First-principles data

NbWTi2Te8 (space group Pmm2)
functional: PET-OMat-S (machine-learned potential)
remark: doubtful: it includes the strain energy of another functional's geometry
ΔHf: -0.42 eV/atom

Ag2SbOF5 (space group Imm2)
functional: SevenNet-0+D3(BJ) (machine-learned potential)
remark: without LO-TO splitting
highest optical phonon frequency at Γ: 673 cm⁻¹

D0c Pt3Al
functional: DFT (PBEsol)
density of states N(E) averaged over approximately EF ± 0.4 eV: 0.514 states/eV per atom

monoclinic Mn2Au4Ni3 intermetallic (space group #12)
functional: hybrid DFT (HSE06)
density of states N(E) averaged over approximately EF ± 0.2 eV: 0.268 states/eV per atom
spin polarization near the Fermi level: -13.82 %
largest single-site spin moment (m_max): 4.437 μ_B

2H-YCuO2, (0001) plane strained biaxially by -1.5%
functional: DFT (r2SCAN)
computed VBM–CBM gap: 2.98 eV
measured: unstrained YCuO2 (phase not stated): optical gap 3.5 eV

PbSnZnSe3 (space group P3m1)
functional: PET-OMat-S (machine-learned potential)
ΔHf: -0.44 eV/atom

triclinic CuFeBr2I2 (space group #1), (010) plane strained biaxially by +2%
functional: r2SCAN+rVV10
remark: doubtful: it relaxed to a cell whose proportions differ from the given one's by over 8%
magnetization M: 0.00 Bohr magnetons per atom

In2CoNiSn2 (space group R3m)
functional: DFT (PBEsol)
ΔHf: -0.15 eV/atom